Computed values

At the r2SCAN level, Al on Si's site next to C on Si's site in α-quartz SiO2 (P3221) (charge 0, C1 symmetry, atom: the defect's C, with 3 O as neighbours) shows a largest principal self-force constant with all other atoms frozen of 84.6 eV/Å², a second-largest eigenvalue of the single-atom Hessian (all other atoms frozen) of 63.8 eV/Å² and a self-force constant along the softest principal axis with the rest of the lattice frozen of 21.2 eV/Å².
At the r2SCAN level, substitutional Si on the Hf site complexed with substitutional N on the O site (SiHf–NO) in m-HfO2 (charge +3, at a 3-fold site of O, C1 symmetry, atom: the defect's N, with 2 O, 1 Si and 1 Hf as neighbours) shows a largest principal self-force constant with all other atoms frozen of 36.3 eV/Å², a second-largest eigenvalue of the single-atom Hessian (all other atoms frozen) of 20.5 eV/Å² and a self-force constant along the softest principal axis with the rest of the lattice frozen of 17.1 eV/Å².
At the r2SCAN level, C in an interstitial position complexed with a Sb substitutional (C_i–Sb_Si) in diamond cubic Si (Fd-3m) (charge -1, Cs symmetry, atom: the defect's C, with 3 Si as neighbours) shows a largest principal self-force constant with all other atoms frozen of 38.5 eV/Å², a second-largest eigenvalue of the single-atom Hessian (all other atoms frozen) of 25.0 eV/Å² and a self-force constant along the softest principal axis with the rest of the lattice frozen of 2.22 eV/Å².